DFT results

When HgBe2S3 (P63mc) is calculated with PBE, the elastic tensor component C13 is 42.17 GPa, the elastic tensor component C33 is 186.1 GPa and the elastic tensor component C44 is 34.70 GPa.
When Cs4SnPb3Br12 (Im-3m) is calculated with HSE06@PBE, the calculated E_gap is 1.78 eV.